First-principles data

PET-OMat-S (machine-learned potential) run on Zr-Pd-In compound Zr12PdIn3 (No. 123) finished: heat of formation = -0.23 eV/atom
LAK run on PdPtAg7 (P-6) (remark: doubtful: it includes the strain energy of another functional's geometry) finished: heat of formation = 0.03 eV/atom
hybrid DFT (HSE06) run on InGaB3Sb5 (Cm) (remark: doubtful: it includes the strain energy of another functional's geometry) finished: heat of formation = 0.26 eV/atom
DFT (PBEsol) run on Sc2Pt2Ga (Immm) finished: heat of formation = -1.07 eV/atom
DFT (r2SCAN) run on lithium iron tin oxide (LiFeSn2O6) (No. 15) (remark: not the ground state) finished: heat of formation = -1.74 eV/atom
DFT (PBEsol) run on Y4P2TeSe (C2/m) finished: heat of formation = -1.74 eV/atom
hybrid DFT (HSE06) run on HfAs (Cmcm) (remark: doubtful: it includes the strain energy of another functional's geometry) finished: heat of formation = -1.10 eV/atom
DFT (PBEsol) run on zirconium copper silicide (Zr2CuSi4) (No. 63) finished: heat of formation = -0.69 eV/atom